First-principles data

When Ba3Sb2B2Se8 (space group C2/m) is calculated with r2SCAN+rVV10, the density is 4.80 g/cm^3, the decomposition energy ΔE$_{d}$ (compound minus competing phases) is 83 meV per atom and the E$_{coh}$ is 4.17 eV/atom.
When monoclinic BP$_{4}$S$_{3}$I$_{3}$ (space group #11) is calculated with r2SCAN+D4, the formation energy is -0.2 eV/atom.